{"formula": "surface reaction HN(CH3)2_ads → CH3NHCH2_ads + H_ads on single-crystal Rh(111)", "xc": "rev-vdW-DF2", "C-H distance in the transition state (breaking bond) [Å]": 1.46, "magnitude of the transition state's imaginary frequency (rigid slab) [cm-1]": 954, "net Bader charge on the adsorbate in the transition state [e]": 0.13, "zero-point correction to the forward barrier [eV]": -0.16}
{"formula": "the reaction (EtCp)* + O* → cyclo[C(CHCH3)CHCHCHCH]* + OH* on Ru(10-11)", "xc": "rev-vdW-DF2", "C-H distance in the transition state (breaking bond) [Å]": 1.44, "H-O distance in the transition state (forming bond) [Å]": 1.35, "magnitude of the transition state's imaginary frequency (rigid slab) [cm-1]": 1447, "net Bader charge on the adsorbate in the transition state [e]": -1.21, "zero-point correction to the forward barrier [eV]": -0.13}
{"formula": "surface reaction CH2CCH2_ads → CH2CCH_ads + H_ads on single-crystal Mo(321)", "xc": "rev-vdW-DF2", "C-H distance in the transition state (breaking bond) [Å]": 1.43, "magnitude of the transition state's imaginary frequency (rigid slab) [cm-1]": 791, "net Bader charge on the adsorbate in the transition state [e]": -1.55, "zero-point correction to the forward barrier [eV]": -0.11}
{"formula": "surface reaction cyclo[C(CH2CH3)CH2CH2CH2CH2](ads) → cyclo[C(CH2CH3)CH2CH2CH2CH](ads) + H(ads) on Ir(111)", "xc": "rev-vdW-DF2", "C-H distance in the transition state (breaking bond) [Å]": 1.41, "magnitude of the transition state's imaginary frequency (rigid slab) [cm-1]": 542, "net Bader charge on the adsorbate in the transition state [e]": 0.04, "zero-point correction to the forward barrier [eV]": -0.12}